First-principles data

β-Si3N4 (0001) surface without adsorbates, F atom (in C5HF6O2; bonded to C; one of 6 alike) of reacted hexafluoroacetylacetone (enol) (split into C5HF6O2 (on N and Si) and H (on N)), 0.67 nm⁻² coverage | r2SCAN+rVV10 (remark: the surface is metastable, as it has a lower form; other products may be lower) | bond distance R(F–C): 1.34 Å | z coordinate relative to the highest non-hydrogen atom of the slab without adsorbate: 2.0 Å
4H-SiC, F_i–V_Si pair, 4H polytype, charge state -3, point group Cs | DFT-r2SCAN | F-C bond distance at the defect site: 1.411 Å | net μ_spin: 0 μ_B
bare a-InGaZnO4 surface, F atom (in a molecule with no bond to the surface; bonded to C; one of 8 alike) of intact adsorbed octafluorocyclobutane, 0.86 nm⁻² coverage | r2SCAN+rVV10 (remark: one small patch, and a learned potential made the glass) | bond distance R(F–C): 1.32 Å | z coordinate relative to the highest non-hydrogen atom of the slab without adsorbate: 1.5 Å